Calculated properties

| Formula | Space group | System | Theory | Largest principal self-force constant with all other atoms frozen [eV/Å²] | Second-largest eigenvalue of the single-atom Hessian (all other atoms frozen) [eV/Å²] | Minimum principal value of the onsite force-constant tensor Φii (all other atoms clamped) [eV/Å²] |
|---|---|---|---|---|---|---|
| HfO₂ | Pca2₁, orthorhombic | Al substituting for Hf next to N substituting for O, charge +1, at a 3-fold site of O, C1 symmetry, atom: the defect's N, with 1 O, 1 Al and 1 Hf as neighbours | r2SCAN | 23.7 | 19.1 | 7.94 |
| wurtzite GaN | P6₃mc, hexagonal | Fe substituting for Ga next to Be in an interstitial position, charge +1, Cs symmetry, atom: the defect's Be, with 3 N, 1 Fe and 3 Ga as neighbours | r2SCAN | 21.7 | 12.3 | 7.62 |
| 4H-SiC | P63mc | P on Si's site next to Sc on Si's site, 4H polytype, charge 0, C1 symmetry, atom: the defect's P, with 4 C as neighbours | r2SCAN | 35.3 | 29.5 | 28.4 |
| BN | F-43m | C on N's site next to O on N's site, charge +1, C1 but nearly Cs symmetry, atom: the defect's O, with 4 B as neighbours | r2SCAN | 24.2 | 22.8 | 21.4 |
| theta-Al₂O₃ | - | Si substituting for Al, charge +1, Cs symmetry, atom: the defect's Si, with 4 O as neighbours | r2SCAN | 47.9 | 44.5 | 37.6 |